Computed values

A (11-20)-oriented surface of BaCeO<sub>2</sub>F<sub>2</sub> (space group R3m, no. 160) (4.1 Å thin film) was studied in PBE+U, where its conduction band minimum below the vacuum level equals 2.56 eV. A (11-20)-oriented surface of AgAlS<sub>2</sub> (space group P3m1, no. 156) (15.7 Å thin film) was studied in DFT (PBE), where its conduction band minimum below the vacuum level equals 4.27 eV. Within hybrid DFT (HSE06), a sheet of SnPt2S2Te4 is found to have a conduction band minimum below the vacuum level of 4.12 eV. Within HSE06+D3(BJ), a (11-20)-oriented surface of Al<sub>4</sub>P<sub>3</sub>As (space group R3m, no. 160) (7.9 Å thin film) is found to have a conduction band minimum below the vacuum level of 4.07 eV. Within hybrid DFT (HSE06), the (001) surface of rock-salt ScN (space group Fm-3m) (6.8 Å film) is found to have a conduction band minimum below the vacuum level of 2.89 eV. Within TPSS, a (010)-oriented surface of Cd<sub>3</sub>S<sub>2</sub>Se (space group Imm2, no. 44) (18.8 Å thin film) is found to have a conduction band minimum below the vacuum level of 4.47 eV. Within PBE0@PBE, the (10-10) surface of Rb2LiRhCl6 (space group P-3m1) (17.9 Å film) is found to have a conduction band minimum below the vacuum level of 2.66 eV. Within DFT (PBEsol), the (010) surface of MgSnO2 (space group P21/m) (5.3 Å film) is found to have a conduction band minimum below the vacuum level of 3.06 eV. An ultrathin sheet of AgCuF<sub>4</sub> (space group P2<sub>1</sub>/c, no. 14) (thickness 1 layer) was studied in PBE+D2, where its conduction band minimum below the vacuum level equals 7.25 eV. Within DFT (PBE), a (0001)-oriented surface of corundum-type In<sub>2</sub>O<sub>3</sub> (space group R-3c, no. 167) (12.3 Å thin film) is found to have a conduction band minimum below the vacuum level of 5.02 eV. Experimentally, In2O3 (Ia-3) has an electron affinity of 4.3 eV. Within DFT (r2SCAN), a (001)-oriented surface of LiGaO<sub>2</sub> (space group I4<sub>1</sub>/amd, no. 141) (8.5 Å thin film) is found to have a conduction band minimum below the vacuum level of 3.74 eV. Within DFT (PBEsol), a (110)-oriented surface of chalcopyrite ZnSnP<sub>2</sub> (space group I-42d, no. 122) (6.0 Å thin film) is found to have a conduction band minimum below the vacuum level of 5.09 eV. Experimentally, ZnSnP2 (chalcopyrite, I-42d) has an electron affinity of 4.25 eV. Within DFT (PBEsol), a (100)-oriented surface of AgCu<sub>2</sub>Al<sub>3</sub>O<sub>6</sub> (space group C2/m, no. 12) (19.4 Å thin film) is found to have a conduction band minimum below the vacuum level of 5.04 eV. A (001)-oriented surface of BaLa<sub>2</sub>ZrO<sub>6</sub> (space group P2<sub>1</sub>/c, no. 14) (12.0 Å thin film) was studied in DFT (PBE), where its conduction band minimum below the vacuum level equals 0.94 eV. A (001)-oriented surface of GeSiO<sub>4</sub> (space group P2<sub>1</sub>, no. 4) (14.3 Å thin film) was studied in DFT (PBE), where its conduction band minimum below the vacuum level equals 5.30 eV. A (100)-oriented surface of SnSiO<sub>4</sub> (space group I-4, no. 82) (5.3 Å thin film) was studied in HSEsol, where its conduction band minimum below the vacuum level equals 4.72 eV.